compound  symmetry  case  functional  remark  result
hexagonal Ru  #194  interstitial C at the prismatic ⟨a⟩ edge dislocation, slip vector 1/3⟨11-20⟩, slip plane (1-100), dislocation line parallel to [0001], linear defect density 1 per 8.5 Å  PBEsol  -  C nearest-neighbour distance at the dislocation core 1.99 angstrom; Löwdin charge on C at the dislocation core -0.62 e; separation between the most favourable binding site and the centre of the dislocation core 1.5 angstrom; excess Voronoi volume of the lowest-energy site, evaluated in the undecorated dislocation core 10.6 %
4H-SiC  -  P–O defect pair (P_Si–O_i), 4H polytype, charge 0, spin 1/2, on the hexagonal site of Si, about Cs symmetry, nucleus: P with 1 O at 1.59 Å and 3 C at 1.81 to 1.83 Å, part of the defect and with the most spin  HSE06  this charge is never the stable one  Voronoi atomic spin population ρ 0.304 electrons; Ns↑ − Ns↓ in the atom's PAW sphere 0.023 electrons; p-projected spin magnetization within the atom's PAW sphere 0.111 electrons; Nd↑ − Nd↓ in the atom's PAW sphere 0.057 electrons